At the BEEF-vdW level, orthorhombic AgGa6Sn (space group Cmmm) (Cmmm order) shows a computed band gap of 0.0 eV.
At the LDA level, orthorhombic ZnPtO3 (space group Cmmm) (remark: doubtful: the gap is so narrow that the bands may be crossed or inverted) shows a computed band gap of 0.1 eV.
At the rVV10 level, tetragonal Si (space group I4/mmm) shows a computed band gap of 0.0 eV. In the lab, Si (adamantine, Fd-3m) shows a band gap of 1.12 eV (300 K).
At the QSGW level, MgSc2SnO6 (space group R3) shows a computed band gap of 6.9 eV.
At the BEEF-vdW level, Au2CoSn (space group F-43m) shows a computed band gap of 0.0 eV.
According to EV93, monoclinic FePd4Ni4 (space group C2/m) has a computed band gap of 0.0 eV.
At the mBJ level, brookite TiO2 (space group Pbca) (+1.5% uniaxial strain along [100], other dimensions held) shows a computed band gap of 3.2 eV. Measurements on unstrained TiO2 (brookite, Pbca) find a band gap of 3.2 eV (direct).
At the GW (G₀W₀@r2SCAN) level, orthorhombic PbMgSe2 (space group Amm2) shows a computed band gap of 1.4 eV.
At the PBEsol+DMFT level, tetragonal Sc2TiZnN (space group P4/mmm) (-1.5% uniaxial strain along [001]) shows a computed band gap of 0.0 eV.
At the HSEsol level, rhombohedral CrAs2Se6 (space group R3) (+1.6% biaxial strain in the (0001) plane) shows a computed band gap of 0.0 eV.
According to HSE12s, HfNi2Al5 (space group I4/mmm) (-1.5% biaxial strain in the (001) plane) has a computed band gap of 0.0 eV.
At the PBEsol level, orthorhombic Ti3Nb2Ru3 (space group Cmmm) (+4.5% shear strain between [010] and [100]) shows a computed band gap of 0.0 eV.
According to HSE06, Pb5HgSe3Te3 (space group P3m1) has a computed band gap of 0.9 eV.
At the HSE06 level, tetragonal Ag2CuSnS4 (space group I-42m) shows a computed band gap of 0.0 eV.
At the revTPSS level, monoclinic ordered In0.125Ga0.375Al0.5As (space group C2) shows a computed band gap of 1.0 eV.
At the HSE12+SOC level, monoclinic WSnS4 (space group Cm) (on the lattice of WSnSe4) shows a computed band gap of 0.0 eV.